Simulation summary

gas-phase ligand exchange between TiHI3 and AlH3 to form TiH2I2 and AlH2I; r2SCAN-D4//ωB97X-D3(BJ) (remark: not checked against measurements); reaction enthalpy at 298 K 46.8 kJ/mol